Simulation summary

Calculations on the (001) facet of AlNi$_{8}$ (space group I4/mmm) (7.0 Å film) with optPBE-vdW yield a net magnetic moment of 0.38 μB/atom.
Calculations on Ni$_{2}$PtCo$_{3}$ (space group I4$_{1}$/amd) with SOGGA yield a net magnetic moment of 1.14 μB/atom.